Benchmark for TbPdIn (P-62m)

Lattice constant c
- calculated, GGA-PBEsol: 3.816 Å
- experiment: 3.843 Å (Fe2P type)

Lattice constant a
- calculated, GGA-PBEsol: 7.604 Å
- experiment: 7.647 Å (Fe2P type)